DFT results

According to rev-vdW-DF2, Tb2OI2 (R-3m) (remark: 4f moments left out) has a magnetic moment per atom of 0.00 μB per atom.

According to r2SCAN, Y4Ge (P2_1/c) has a magnetic moment per atom of 0.39 μB per atom.

At the r2SCAN+U level, CuAuVO5 (Cmme) shows a magnetic moment per atom of 0.00 μB per atom.

At the r2SCAN level, FeScGaAlN4 (P3m1) (remark: the magnetic order is undecided) shows a magnetic moment per atom of 0.00 μB per atom.